Computed values

When YCo [#63] (on the lattice of YGe) is calculated with GGA-PBEsol, the average DOS within approximately ±0.2 eV of the Fermi level is 1.000 states/eV per atom, the mean carrier speed at the Fermi energy is 2.134 10⁵ m/s, the spin polarisation near the Fermi level is -16.60 % and the maximum site-projected spin moment is 0.686 μB.

We ran GGA-PBEsol on Au$_{4}$Se$_{4}$Br$_{3}$Cl [#1] and found that its theoretical bandgap energy is 0.50 eV.